[RPA@r²SCAN] wurtzite Si0.5Ge0.5 (#186): E − EZB = 16.70 meV/atom